Simulation summary

| Crystal | Symmetry | Functional | Remark | Energy of mixing from V2WSi6 and V2WGe6 in the C222 structure [meV/atom] |
|---|---|---|---|---|
| V2WSi5Ge | C2 | vdW-DF3-opt1 | doubtful: it includes the strain energy of another functional's geometry | 17.77 |